DFT results

According to r2SCAN+U, the (110) face of cesium potassium cobalt fluoride Cs2KCoF6 (space group Immm) (half a layer of Cs termination above F) has a mean tensile surface stress (τ11 + τ22)/2 of 0.1 N/m. At the r2SCAN level, the (101) surface of ZnMnCrS4 (space group Imma) (ending in half a plane of Mn over Zn) shows a mean tensile surface stress (τ11 + τ22)/2 of -0.2 N/m. At the r2SCAN+rVV10 level, the (001) face of barium chromium nitride Ba5CrN5 (space group C2/m) (Ba termination above N) shows a mean tensile surface stress (τ11 + τ22)/2 of 0.0 N/m. According to r2SCAN, the (100) face of Ni-Pt compound NiPt (space group C2/m) (Pt termination above Ni) has a mean tensile surface stress (τ11 + τ22)/2 of 3.0 N/m. According to r2SCAN, the (100) face of La-Rh-In compound La2Rh2In (space group P4/mbm) (half a layer of In termination above Rh) has a mean tensile surface stress (τ11 + τ22)/2 of 1.0 N/m. According to r2SCAN, the (105) face of Cu2Bi2YO4Se2 (space group I4/mmm) (O termination above Cu, O and Se) has a mean tensile surface stress (τ11 + τ22)/2 of 0.3 N/m. At the r2SCAN level, the (10-11) face of Mg-In compound Mg3In (space group P63/mmc) (2 Mg termination above MgIn) shows a mean tensile surface stress (τ11 + τ22)/2 of 1.2 N/m. At the r2SCAN level, the (101) surface of Ba2ScO4 (space group I4/mmm) (ending in half a plane of O over Ba) shows a mean tensile surface stress (τ11 + τ22)/2 of -0.1 N/m. According to r2SCAN, the (001) face of Au-In-Sn compound Au2InSn (space group Pmmn) (In termination above 2 Au) has a mean tensile surface stress (τ11 + τ22)/2 of -0.2 N/m. At the r2SCAN level, the (010) surface of Na3La2(BO3)3 (space group Amm2) (ending in LaB over O) shows a mean tensile surface stress (τ11 + τ22)/2 of 1.2 N/m. According to r2SCAN, the (100) surface of Ru2NbAl (space group Fm-3m) (ending in half a plane of Ru over NbAl) has a mean tensile surface stress (τ11 + τ22)/2 of 2.8 N/m. According to r2SCAN, the (001) face of zirconium iridium silicide ZrIrSi (space group Pnma) (Ir termination above Si) has a mean tensile surface stress (τ11 + τ22)/2 of 1.7 N/m.